DFT results

Formula & Space group & Method & Average DOS within approximately ±0.2 eV of the Fermi level [states/eV per atom] & Hill shear modulus [GPa] & VRH Young's modulus [GPa] & Single-crystal elastic constant C11 [GPa] & Single-crystal elastic constant C12 [GPa] & Single-crystal elastic constant C13 [GPa] \\
\hline
tetragonal Sc$_{4}$CSb$_{2}$ & I4/mmm, no. 139 & r2SCAN & 0.880 & 48.17 & 121.2 & 178.3 & 27.13 & 39.11 \\